Calculations on the W2O5I2 (001) surface in C2/m (against: water) with band alignment (HSE06, as a correction to r2SCAN) yield a band-edge margin for hydrogen production at pH 7 with the HSE06 hybrid functional of -1.08 eV, an OER driving force of photogenerated holes at pH 7 from HSE06 of 0.87 eV and a HSE06 minimum band-edge margin for overall water splitting at neutral pH of -1.08 eV.